First-principles data

crystal, system, method, result
transition state of the gas-phase protolysis Pt(CH3)(cod)F + HF → Pt(cod)F2 + CH4, "singlet path; cod: 1,5-cyclooctadiene", ωB97X-D3(BJ), magnitude of the imaginary frequency 990 cm-1; total Hirshfeld charge on the first reactant's atoms 0.32 e
the transition state of the gas-phase protolysis In(CH3)3 + (CH3)3CNH2 → In((CH3)3CNH)(CH3)2 + CH4, singlet path, ωB97X-D3(BJ), magnitude of the imaginary frequency 1602 cm-1; In-H distance (additional bond between the two reactants) 2.08 Å; In-H Mayer bond order (additional bond between the two reactants) 0.12; total Hirshfeld charge on the first reactant's atoms 0.01 e
the transition state of the gas-phase protolysis SiCl4 + CH3CH2OH → SiCl3OCH2CH3 + HCl, singlet path, ωB97X-D3(BJ), magnitude of the imaginary frequency 287 cm-1; total Hirshfeld charge on the first reactant's atoms -0.24 e
transition structure for forming Ir(CO)3 and CH3Cl from IrCl(CO)3 and CH3 by gas-phase abstraction, doublet pathway, ωB97X-D3(BJ), magnitude of the imaginary frequency 548 cm-1; total Hirshfeld charge on the first reactant's atoms -0.05 e; net spin population on the first reactant's atoms 0.53